Computed values

compound & space group & system & expt. & functional & remark & workfunction [eV] \\
\hline
ScAlO₃ & P3m1 & ultrathin sheet, 3-layer-thick film & - & PBE+D3(BJ) & doubtful & 8.75 \\
fcc titanium & - & (111) surface plane, 4.7 Å slab & Ti (P63/mmc): work function 4.33 eV (approximate) & DFT-PBE & - & 4.30 \\
α-iron & - & (110) surface plane, 17.7 Å slab & work function 5 eV (single crystal, (110) face, clean surface) & DFT-PBEsol & - & 4.96 \\
titanium oxybromide (TiOBr) & Pmmn & ultrathin sheet, 2-layer-thick film & - & PBE+D3(BJ) & - & 4.77 \\
NbMoS₄ & - & ultrathin sheet & - & DFT-r2SCAN & - & 6.18 \\
Li4RhH4 & I4/m & (001) surface, 4.0 Å film & - & revPBE & - & 2.80 \\
hcp Ru & P63/mmc & (0001) surface, 8.6 Å film & work function 5.52 eV (single crystal, (0001) face, photoemission) & PBEsol+SOC & - & 5.15 \\
Pb₄InTe₅ & I4/mmm & (110) surface plane, 9.6 Å slab & - & DFT-PBE & - & 4.28 \\
Na3WMo2O6 & C2/m & (100) surface, 15.2 Å film & - & r2SCAN+D3(BJ)-ATM & - & 3.13 \\
MnCo2Ni & Pmm2 & (110) surface, 6.1 Å film & - & r2SCAN+rVV10 & - & 4.82 \\
marcasite iron ditelluride & - & (001) surface plane, 9.6 Å slab & - & DFT-r2SCAN & doubtful & 4.89 \\
Sn & Fm-3m & (111) surface, 8.2 Å film & Sn (β (white tin), I41/amd): work function 4.3 eV (photoelectric) & DFT-PBEsol & - & 3.66 \\